Simulation summary

Q: What does LAK on r2SCAN geometries give for a Ga atom (bonded to 4 O; 3.42 Å from the defect) at an O vacancy holding one H (charge -1; as H on metal; the missing O was bonded to 1 Ga and 2 Zn; nearest metals Zn at 1.5 Å, Zn at 2.1 Å, Ga at 2.7 Å, Ga at 2.9 Å and Ga at 3.4 Å) in gallium zinc oxide (amorphous, 1 Ga per 1 Zn) (remark: such values missed their lab check; a learned potential made the glass; metals trap two of the electrons)?
A: The nuclear quadrupole coupling constant C_Q of ⁷¹Ga is 9.0 MHz.